First-principles data

reactant complex of the gas-phase ligand exchange Cu(dmap)2 + Al(CH3)3 → Cu(dmap)(CH3) + Al(dmap)(CH3)2, doublet; dmap: 1-dimethylamino-2-propoxide | ωB97X-D3(BJ) | interatomic distance R(Cu-O) for the bond cleaved during the reaction: 1.96 Å | Cu–O Mayer BO (bond cleaved in the reaction): 0.91 | interatomic distance R(Al-C) for the bond cleaved during the reaction: 2.02 Å | Al–C Mayer BO (bond cleaved in the reaction): 0.94 | Cu–C separation for the bond created by the reaction: 2.67 Å | MBO(Cu–C) for the bond formed during the reaction: 0.14
transition state of the gas-phase ligand exchange Cu(dmap)2 + Al(CH3)2Cl → Cu(dmap)Cl + Al(dmap)(CH3)2, doublet path; dmap: 1-dimethylamino-2-propoxide | ωB97X-D3(BJ) | length of the Cu-O bond being cleaved: 1.98 Å | Cu-O Mayer bond order (breaking bond): 0.49 | length of the Al-Cl bond being cleaved: 2.23 Å | Al-Cl Mayer bond order (breaking bond): 0.84 | Cu···Cl separation in the nascent bond: 2.94 Å | Mayer bond order (MBO) of the Cu–Cl bond being formed: 0.17
transition state of the gas-phase silylation Cu(acac)2 + SiHCl3 → Cu(SiCl3)(acac) + Hacac, doublet path; Hacac: acetylacetone (enol), acac: acetylacetonate | ωB97X-D3(BJ) | length of the Cu-O bond being cleaved: 1.93 Å | Cu-O Mayer bond order (breaking bond): 0.63 | length of the H-Si bond being cleaved: 1.76 Å | H-Si Mayer bond order (breaking bond): 0.42 | Cu···Si separation in the nascent bond: 2.53 Å | Mayer bond order (MBO) of the Cu–Si bond being formed: 0.47
product complex of the gas-phase ligand exchange Cu(P(CH3)3)(acac) + AlCl3 → Cu(P(CH3)3)Cl + Al(acac)Cl2, singlet; acac: acetylacetonate | ωB97X-D3(BJ) | interatomic distance R(Cu-O) for the bond cleaved during the reaction: 2.83 Å | Cu–O Mayer BO (bond cleaved in the reaction): 0.00 | interatomic distance R(Al-Cl) for the bond cleaved during the reaction: 4.04 Å | Al–Cl Mayer BO (bond cleaved in the reaction): 0.04 | Cu–Cl separation for the bond created by the reaction: 2.15 Å | MBO(Cu–Cl) for the bond formed during the reaction: 0.82
gas-phase protolysis Cu(hfac)(vtms) + CH3OH → Cu(CH3O)(vtms) + Hhfac, Hhfac: hexafluoroacetylacetone (enol), hfac: hexafluoroacetylacetonate, vtms: vinyltrimethylsilane, SiC5H12 | ωB97X-D3(BJ) | reacting Cu-O bond length in reactant 1: 1.97 Å | Mayer bond order of the reacting Cu-O bond in the first reactant: 0.84 | Hirshfeld charge of Cu in the first reactant: 0.46 e | length of the hydrogen–oxygen bond that reacts in the second reactant: 0.96 Å | H-O Mayer BO (reacting bond, reactant 2): 0.98